DFT results

With r2SCAN+rVV10, we obtain for CF2 on the (101) surface of α-cristobalite SiO2 carrying 4.9 F atoms per nm² (coverage 0.61 per nm², reacted: CF3 (with F from the surface, on Si)) (remark: not checked against measurements; other products may be lower) a reactive adsorption energy E_ads vs. gas-phase adsorbate (more negative = stronger binding) of -0.87 eV.
Calculations on SF6/Si(100)-(2×1)-H (one H bonded to each dimer atom) (coverage 0.85 per nm², reacted: split into SF4 (unbound) and 2 × F (on Si), 2 S-F bonds opened) with ωB97M-V//r2SCAN+rVV10 (remark: not checked against measurements; other products may be lower) yield a reactive adsorption energy E_ads vs. gas-phase adsorbate (more negative = stronger binding) of -3.96 eV.